First-principles data

an O vacancy near the interface of GeO2 on Ge(001), 2.1 Å into the amorphous GeO2 from interface 1, total charge 0, reaction: Ge-Ge + HF → Ge-F + H-Ge / r2SCAN (remark: one path at one site in one model; the reactants have a lower arrangement; not checked against measurements) / ΔEIS vs. neutral site + HF(g): -0.25 eV
regular bond between Al and Sn near the interface of amorphous Al2O3 on (001) SnO, 0.7 Å into the SnO from interface 1, total charge 0, reaction: Al-Sn + HF → Al-F + H-Sn / HSE06+D3(BJ) (remark: one path at one site in one model; may include a change elsewhere in the stack; not checked against measurements) / ΔEIS vs. neutral site + HF(g): -0.40 eV
regular Si-Si bond near the interface of SiO2 on relaxed Si0.5Ge0.5(001), 0.7 Å into the Si0.5Ge0.5 from interface 2, total charge 0, reaction: Si-Si + HF → Si-F + H-Si / HISS (remark: one path at one site in one model; not checked against measurements) / ΔEIS vs. neutral site + HF(g): 0.12 eV / ETS relative to neutral site + HF(g): 1.92 eV / final-state energy on the reaction path, measured from the unreacted neutral site and isolated HF: -0.02 eV
host Si-O bond close to the interface of an amorphous La2O3 film on amorphous SiO2, 2.7 Å into the amorphous SiO2 from interface 1, total charge 0, reaction: among the atoms of Si-O + HF, a step that breaks La-F, La-O, La-O, La-O, La-F, O-Si and O-H and forms La-O, La-O, La-O, La-O, La-H, O-H and Si-F / HSE06 (remark: one path at one site in one model; may include a change elsewhere in the stack; not checked against measurements) / ΔEIS vs. neutral site + HF(g): -1.20 eV / final-state energy on the reaction path, measured from the unreacted neutral site and isolated HF: -0.73 eV
O vacancy near the interface of HfO2/SiO2 on Si(110), 0.5 Å into the amorphous SiO2 from interface 1, the upper (110) face of Si against SiO2, total charge 0, reaction: Si-Si + HF → Si-F + H-Si / HSE06 (remark: one path at one site in one model; not checked against measurements) / ΔEIS vs. neutral site + HF(g): 1.31 eV / ETS relative to neutral site + HF(g): 1.59 eV / final-state energy on the reaction path, measured from the unreacted neutral site and isolated HF: -0.94 eV
oxygen vacancy near the interface between a HfO2/SiO2 stack and Si0.5Ge0.5(001) strained to the silicon lattice, 0.3 Å into the Si0.5Ge0.5 from interface 1, the upper (001) face of Si0.5Ge0.5 against SiO2, total charge 0, reaction: Si-Si + HF → Si-F + H-Si / r2SCAN (remark: one path at one site in one model; an end point may not be fully relaxed; the path dips below its start; not checked against measurements) / ΔEIS vs. neutral site + HF(g): 0.32 eV
regular Si–O bond, near-interface, SiO2 on 4H-SiC polar faces, model #3, 0.2 Å into the amorphous SiO2 from interface 1, the Si face, (0001), of 4H-SiC against SiO2, total charge 0, reaction: Si-O + HF → Si-F + H-O / HSE06 (remark: one path at one site in one model; not checked against measurements) / ΔEIS vs. neutral site + HF(g): 0.03 eV / ETS relative to neutral site + HF(g): 0.82 eV / final-state energy on the reaction path, measured from the unreacted neutral site and isolated HF: -0.79 eV